When C on O's site next to Ge on Si's site in α-quartz SiO2 [P3221] (in its lowest form at each charge) is calculated with HSE (remark: the supercell may bias an open shell's anisotropy; not checked against measurements), the change in formation energy at a hydrostatic volume change of -1.5% (charge -1, Fermi level at the valence band top) is 37 meV, the change in formation energy at a hydrostatic volume change of +1.5% (charge -1, Fermi level at the valence band top) is -36 meV, the change in formation energy at -2% biaxial strain in the (001) plane (charge -1, Fermi level at the valence band top) is 104 meV, the change in formation energy at +2% biaxial strain in the (001) plane (charge -1, Fermi level at the valence band top) is -111 meV, the change in formation energy at -1% strain under uniaxial stress along [100] in the most favourable orientation (charge -1, Fermi level at the valence band top) is 14 meV and the change in formation energy at +1% strain under uniaxial stress along [100] in the most favourable orientation (charge -1, Fermi level at the valence band top) is -54 meV. We ran transition-state theory with Eckart tunneling on ωB97M-V//ωB97X-D3(BJ) on the gas-phase proton-transfer reaction SiBr3Cl + HCl → SiBr2Cl2 + HBr (remark: this method missed its lab check on rates) and found that its log10 of the rate constant in cm³ molecule⁻¹ s⁻¹ (100 °C, high-pressure limit) is -36.7, its log10 of the rate constant in cm³ molecule⁻¹ s⁻¹ (200 °C, high-pressure limit) is -31.7, its log10 of the rate constant in cm³ molecule⁻¹ s⁻¹ (300 °C, high-pressure limit) is -28.5 and its log10 of the rate constant in cm³ molecule⁻¹ s⁻¹ (400 °C, high-pressure limit) is -26.1.